First-principles data

A (100) slab of Fe3Al (triiron aluminide) (I4/mmm, no. 139) (8.0 Å slab) was studied in hybrid DFT (HSE06) (remark: doubtful: the run may have ended in a false, metastable or unconverged electronic or spin state), where its magnetic moment equals 2.03 μB/atom.
Within AM05, the (100) surface of RhAg2F8 (C2/m) (4.8 Å film) is found to have a magnetic moment of 0.18 μB/atom.
Within DFT (r2SCAN), a (001) surface slab of nickel gallium antimonide Ni8Ga2Sb (approximately 11 Å thick, indexed in the ordered unit cell, with Co on the outermost Ni sites) is found to have a magnetic moment of 0.24 μB/atom.
A (110) film of LiCaCoH6 (about 9 Å thick, with Cl for the outermost H) was studied in DFT (PBEsol), where its magnetic moment equals 0.04 μB/atom.